Compound & System & Theory & Remark & q (E_VBM ≤ E_F ≤ E_CBM, Si0.75Ge0.25) [e] \\
\hline
O vacancy near the interface of nitrided SiO2 on Si0.75Ge0.25(110) strained to Si & layer: amorphous SiO2, distance from interface 1: 3.4 Å, bonded atoms: 2 Si & DFT (r2SCAN) & one site in one model; shallow levels aren't counted & 0.00 \\